transition-state theory on r2SCAN-D4//PBE0-D3(BJ) gives the gas-phase reaction TaMe5 + NH3 → TaMe4(NH2) + CH4 (remark: not checked against measurements; the barrier from the reactants' complex may be much higher) a log10 of the rate per molecule in s⁻¹ under 100 Pa of the co-reactant (200 °C) of -1.8, a log10 of the rate per molecule in s⁻¹ under 100 Pa of the co-reactant (300 °C) of -1.2 and a log10 of the rate per molecule in s⁻¹ under 100 Pa of the co-reactant (400 °C) of -0.7.

HSE06 on r2SCAN+rVV10 geometries gives antipolar orthorhombic (Pbca) ZrO2 with N on 3.12% of the anion sites and F on 3.12% of the anion sites (no external stress, supercell composition Zr<sub>32</sub>O<sub>60</sub>N<sub>2</sub>F<sub>2</sub>) (remark: not checked against measurements) a highest filled level relative to the polar Pca21 phase's (aligned at the anions) of 0.01 eV and a lowest empty level relative to the polar Pca21 phase's (aligned at the anions) of -0.18 eV.

DFT (r2SCAN) predicts that an O atom (bonded to 2 In and 2 Zn; 3.60 Å from the defect) at interstitial H (charge +1; as a hydroxyl; nearest metals Zn at 2.2 Å, In at 2.5 Å, Zn at 2.5 Å, In at 2.5 Å and In at 2.6 Å) in a-In–Ga–Zn–O with cation ratio In:Ga:Zn = 5:1:6 (remark: such values missed their lab check; a learned potential made the glass) has a quadrupole coupling C_Q of ¹⁷O of 3.28 MHz and a field-gradient asymmetry η of 0.26.

rev-vdW-DF2 on r2SCAN+rVV10 geometries predicts that one Ar atom in Zr<sub>2</sub>Al<sub>2</sub>O<sub>7</sub> in non-crystalline form (remark: not checked against measurements; a learned potential made the glass; in some cells a lower path may be missing, or one of the path's saddles is unconfirmed, so the barrier may be too low) has a barrier to permeation (highest point of the easiest path through the glass, relative to the free gas, median over 5 cells) of 5.59 eV and a barrier to diffusion (highest point of the easiest path through the glass, relative to the lowest site, median over 5 cells) of 4.07 eV.

r2SCAN+rVV10 gives SiMe2(NMe2)2 adsorbed on bare TiN(111), ending in Ti (coverage 1.08 × 10¹⁴ cm⁻², molecular state) (remark: the slab's magnetism is unchecked; the slab's magnetism is probably much exaggerated; at best metastable, as a reacted form is lower in r2SCAN+rVV10) a deformation energy of the surface of 0.17 eV, a deformation energy of the adsorbate of 0.86 eV, an interaction energy of the deformed adsorbate and surface of -2.56 eV and a nonlocal dispersion term of the adsorption energy of -0.84 eV.

r2SCAN+rVV10 + spin-orbit coupling predicts that Ru on Te's site in free-standing monolayer 2H-MoTe2 (remark: such values missed their lab check) has a transition level above valence band (+1/0) of -0.19 eV, a transition level below conduction band (+1/0) of 1.23 eV, a transition level relative to the vacuum level (+1/0) of -5.13 eV, a transition level above valence band (0/-1) of 0.70 eV, a transition level below conduction band (0/-1) of 0.34 eV and a transition level relative to the vacuum level (0/-1) of -4.25 eV.

r2SCAN+rVV10 gives a Hf atom (bonded to 4 Cl, and to 2 O of the surface) of intact adsorbed HfCl4 on hydroxylated (0001)-oriented α-Al<sub>2</sub>O<sub>3</sub> slab with 5.1 singly coordinated and 5.1 bridging OH groups per nm² (surface coverage 0.73 nm⁻²) (remark: a bond of the surface opens) a shortest bond length Hf-Cl of 2.36 Å, a longest bond length Hf-Cl of 2.45 Å, a bond length Hf-O (to the surface) of 2.29 Å and a height above the adsorbate-free surface's top heavy atom of 1.2 Å.

hybrid DFT (HSE06) predicts that Sr on Hf's site next to a vacancy of O in HfZrO4 (Pc) (polar orthorhombic phase, Hf and Zr in alternate (001) planes, charge -1, spin 1/2, on the O site with 2 Hf and 1 Zr at a mean 2.11 Å, about C1 symmetry, nucleus: Hf with 6 O at 2.03 to 2.22 Å, 3.59 Å from the atom with the most spin) has a net spin on the atom (in its Voronoi cell) of 0.158 electrons, a net s spin on the atom (in its PAW sphere) of 0.002 electrons, a net p spin on the atom (in its PAW sphere) of 0.006 electrons and a net d spin on the atom (in its PAW sphere) of 0.062 electrons.

hybrid DFT (HSE06) gives the boron–sodium complex (B<sub>Si</sub>–Na<sub>i</sub>) in quartz (silica) (No. 154) (charge -1, spin 1/2, about C1 symmetry, nucleus: O with 2 Si at 1.60 to 1.72 Å and 1 Na at 2.16 Å, 1.72 Å from the atom with the most spin) (remark: this charge is never the stable one) a net p spin on the atom (in its PAW sphere) of 0.004 electrons.

hybrid DFT (HSE06) predicts that C on Si's site with added H near the interface of pseudomorphic Si0.75Ge0.25 on Si(001) (d<sub>int</sub> = 3.4 Å (in Si<sub>0.75</sub>Ge<sub>0.25</sub>, from interface #1)) (remark: one site in one model; this method missed its lab check) has an isotropic Si-29 hyperfine coupling of the atom with the most spin (charge state 0) of -137.4 MHz.

HSE06 on r2SCAN geometries predicts that a Zn atom (bonded to 4 O; 2.99 Å from the defect) at interstitial H (charge -1; as H on metal; nearest metals Zn at 1.7 Å, Zn at 1.8 Å, Zn at 2.4 Å, Zn at 3.0 Å and Zn at 3.3 Å) in a-InZnO (In:Zn = 1:3) (remark: such values missed their lab check; a learned potential made the glass; it may ionize in a larger cell; usually not the lowest form at this charge) has a quadrupole coupling C_Q of ⁶⁷Zn of -23.5 MHz.

optB88-vdW//rev-vdW-DF2 gives the reaction Si2H6* → 2 SiH3* on Mo(321) precovered with 3.6 N(CH3)2 per nm² (1.11 nm² cell) (remark: the same calculation in rev-vdW-DF2 missed its lab check on clean surfaces' barriers; the layer rearranges into a higher form than its reference, and a lower one may exist; getting through the layer probably has a higher barrier; only an estimate, as no saddle converged) an energy of the transition state relative to the gas-phase reactant of -0.03 eV.

PBE0-D3(BJ)//ωB97X-D3(BJ) gives gaseous MgCp(vinyl) (name: (cyclopentadienyl)(vinyl)magnesium) (remark: not checked against measurements; the ion is at best metastable) an adiabatic electron affinity of 0.04 eV and an anion vertical detachment energy of 0.56 eV.

DD-PBE0 on HSE06 geometries gives the calcium–niobium complex (Ca<sub>Hf</sub>–Nb<sub>Hf</sub>) in monoclinic hafnium oxide (-2 charge state, S = 1/2, symmetry close to C1) a net spin on all the Ca atoms of 0.00 electrons, a net spin on all the Hf atoms of 0.04 electrons, a net spin on all the Nb atoms of 0.75 electrons and a net spin on all the O atoms of 0.20 electrons.

LDA on r2SCAN+rVV10 geometries predicts that a free-standing (101) film of 8 cation layers cut from polar orthorhombic (Pca21) ZrO2 (polar axis c, with 3 × (O replaced by NH) on each face per 37 Å² cell) (remark: not checked against measurements; it may have no barrier to the lower form; sensitive to the arrangement of H; only metastable) has a vacuum level at the polarization's positive face minus that at its negative face of -1.37 eV.

PBE0-D3(BJ)//ωB97X-D3(BJ) gives the gas-phase abstraction Sc(N(CH3)2)3 + NH2 → Sc(CH3NCH2)(N(CH3)2)2 + NH3 (remark: the same calculation in ωB97M-V missed its lab check on transition metals' reaction enthalpies) a reaction enthalpy at 298 K of -106.4 kJ/mol.

HSE06 on r2SCAN+rVV10 geometries gives flat-held layered hexagonal Zn<sub>0.67</sub>Mg<sub>0.33</sub>O containing Se substituents on 2.08% of anion sites (zero stress, one Zn<sub>32</sub>Mg<sub>16</sub>O<sub>47</sub>Se special quasirandom structure (SQS)) (remark: this method missed its lab check) a calculated band gap (counting any defect levels) of 2.86 eV.

r2SCAN-D4//ωB97X-D3(BJ) predicts that the gas-phase adduct of WBr₅ with SiH₃N(CH₃)₂ preceding ligand exchange to W(N(CH₃)₂)Br₄ and SiH₃Br (spin multiplicity 2) (remark: not checked against measurements; strong spin-orbit coupling is left out) has an enthalpy at 298 K relative to the separated reactants of -55.0 kJ/mol.

DFT (PBEsol) predicts that a single Ti adatom on Au(100) (remark: the same calculation in r2SCAN+rVV10 missed its lab check on metal adatoms; the adatom is metastable, as it's lower once it enters or rearranges the surface; functionals disagree on its spin) has an adsorption energy from the free atom (negative if bound) of -5.167 eV.

rev-vdW-DF2//r2SCAN+rVV10 predicts that a neutral As atom on N's site in AlN (0001) surface, H-covered (H on 75% of the outermost-layer atoms, 1.00 nm² cell) (remark: r2SCAN+rVV10 missed its lab check; includes a rearrangement of the surface) has a segregation energy from the sixth atomic layer to the second atomic layer (negative if favourable) of -2.95 eV and a segregation energy from the sixth atomic layer to the fourth atomic layer (negative if favourable) of -0.58 eV.

r2SCAN ΔSCF on r2SCAN+rVV10 geometries predicts that a C atom (bonded to O and 3 C; one of 4 alike) of intact adsorbed Hf(OtBu)4 on Ru(0001) with a quarter monolayer of atomic oxygen adsorbed at hcp hollows in a (2×2) arrangement (surface coverage 0.57 nm⁻²) (remark: its lab check passed, but had no case like this; a bond of the surface opens) has a core-level C 1s binding energy (from the Fermi level, calibrated to one measured line) of 286.19 eV.

RPBE on r2SCAN geometries predicts that beryllium substituting for cobalt in cobalt disilicide (No. 225) (remark: not checked against measurements) has a solution energy (against bulk Be and bulk Co) of 1.31 eV.

DFT-LDA gives t-phase ZrO<sub>2</sub> (space group P42/nmc) with 3.12 cation% La and 3.12 cation% V (zero stress, one Zr<sub>30</sub>LaVO<sub>64</sub> special quasirandom structure (SQS)) (remark: the same calculation in r2SCAN+rVV10 missed its lab check) a mean static permittivity (at fixed strain) of 35.6, a lowest principal static permittivity (at fixed strain) of 25.7, a middle principal static permittivity (at fixed strain) of 36.6 and a highest principal static permittivity (at fixed strain) of 44.5.

HSE06 (relaxed in HSE06) predicts that hydrogen interstitial (H_i) in amorphous SnO<sub>2</sub> (remark: a learned potential made the glass; not checked against measurements) has a standard deviation over sites of the lowest single-hop barrier (charge +1, the proton moves to another O) of 0.31 eV.

transition-state theory with Eckart tunneling on ωB97M-V//ωB97X-D3(BJ) gives the gas-phase abstraction Ir(cod)Cp + CH3 → Ir(cyclo[CH2CH2CHCHCH2CHCHCH])Cp + CH4 (cod: 1,5-cyclooctadiene) (remark: not checked against measurements) a log10 of the rate constant in cm³ molecule⁻¹ s⁻¹ (100 °C, high-pressure limit) of -18.0, a log10 of the rate constant in cm³ molecule⁻¹ s⁻¹ (200 °C, high-pressure limit) of -17.2, a log10 of the rate constant in cm³ molecule⁻¹ s⁻¹ (300 °C, high-pressure limit) of -16.5 and a log10 of the rate constant in cm³ molecule⁻¹ s⁻¹ (400 °C, high-pressure limit) of -16.0.

transition-state theory on RPBE//r2SCAN+rVV10 gives the etch step (*N)(*O)2SiF + HF(g) → (*N)(*O)SiF2 + *OH (HF breaking the Si-O back bond) on amorphous Si2N2O with 1.7 NH2, 3.4 OH and 3.4 NH per nm² (at the Si that starts bonded to F at 1.59, O at 1.62, O at 1.62 and N at 1.70 Å, whose 1.62 Å bond breaks, 1.18 nm² cell) (remark: r2SCAN+rVV10 missed its lab check on barriers; a higher saddle may lie on the way; its edge-sharing tetrahedra may be unusually reactive; one patch of a glass that a learned potential made; one site of one small amorphous model; the surface is metastable, as it has a lower form) a log10 of the rate of crossing the barrier in s⁻¹ (from the gas at 1 Torr, per free site, 250 °C) of -5.3, a log10 of the rate of crossing the barrier in s⁻¹ (from the gas at 1 Torr, per free site, 600 °C) of -2.1, a log10 of the rate constant of crossing the barrier in s⁻¹ (from the adsorbed state, 25 °C) of -8.6, a log10 of the rate constant of crossing the barrier in s⁻¹ (from the adsorbed state, 250 °C) of 0.6 and a log10 of the rate constant of crossing the barrier in s⁻¹ (from the adsorbed state, 600 °C) of 5.5.

r2SCAN+rVV10//rev-vdW-DF2 gives Si/Ti-terminated Ti<sub>5</sub>Si<sub>3</sub>(0001) with adsorbed TiCl (remark: the same calculation in rev-vdW-DF2 missed its lab check; run without spin, with rev-vdW-DF2's change with spin added) a formation energy (against Ti(s), HCl(g) and H2(g)) of -2.54 eV.

hybrid DFT (HSE06) gives Nb on Ge's site in rutile GeO2 (P42/mnm) a distance from the Nb atom to its nearest neighbour, O (charge +1) of 1.94 Å, a displacement of the Nb atom from the lattice site (charge +1) of 0.00 Å, a distance from the Nb atom to its nearest neighbour, O (charge 0) of 1.98 Å and a displacement of the Nb atom from the lattice site (charge 0) of 0.00 Å.

LC-ωPBE-D3(BJ)/SMD//B3LYP-D4 gives ScCl<sub>2</sub>(H<sub>2</sub>O)–OSc(OH)<sub>2</sub>(H<sub>2</sub>O) + H<sub>3</sub>O⁺(aq) (Sc–O acid hydrolysis, Sc<sub>2</sub>O<sub>3</sub> cluster model) (hydrolysis in 1 M etchant with 3 extra explicit solvent waters) (remark: this method missed its lab check; includes the metal's uptake of water; the metal may hold too few waters; forms with a further bridge, which can be much lower, were left out) a Gibbs energy of the reactant complex relative to the separated reactants (25 °C) of -133.5 kJ/mol, a Gibbs energy of the transition state relative to the separated reactants (Sc-O breaks, 25 °C) of -77.2 kJ/mol and a Gibbs energy of the product complex relative to the separated reactants (25 °C) of -94.9 kJ/mol.

RPBE//rev-vdW-DF2 predicts that O elimination from cyclo[CH(O)CHCH<sub>2</sub>CH<sub>2</sub>CHCH]* on Ir(100) to give chd* + O* (chd: 1,3-cyclohexadiene) has an activation barrier from the adsorbed reactant of 0.98 eV.

rev-vdW-DF2 gives *AlH(CH<sub>3</sub>)<sub>2</sub> → *AlH(CH<sub>3</sub>) + *CH<sub>3</sub> on NiAl(110) (Al/Ni-terminated, Ni precoverage 22.4 nm⁻²) (surface cell area 0.94 nm²) (remark: this method missed its lab check on clean surfaces' barriers; an adsorbed state may be short-lived; the surface itself rearranges; the program warned about an electronic state; the layer rearranges into a lower form than its reference) a reverse activation barrier from the separately adsorbed products of 0.46 eV.

LAK on r2SCAN geometries gives an O atom (bonded to 2 Ga and 1 Zn; 2.87 Å from the defect) at an O vacancy holding one H (charge -1; as H on metal; the missing O was bonded to 3 Ga; nearest metals Ga at 1.6 Å, Ga at 1.7 Å, Ga at 2.2 Å, Ga at 3.2 Å and Ga at 3.3 Å) in a-GaZnO (Ga:Zn = 5:1) (remark: such values missed their lab check; a learned potential made the glass; metals trap two of the electrons) a quadrupole coupling C_Q of ¹⁷O of 5.58 MHz.